Calculated properties

Formula  Symmetry  Method  Ba 5p orbital occupancy per atom  Occupied Ba 5p band center relative to the Fermi level [eV]  Ag 4d orbital occupancy per atom  Occupied Ag 4d band center relative to the Fermi level [eV]  Zn 3d orbital occupancy per atom  Occupied Zn 3d band center relative to the Fermi level [eV]
orthorhombic Zn5AgBa6  Cmmm  r²SCAN  6.0  -14.12  9.9  -4.75  10  -7.20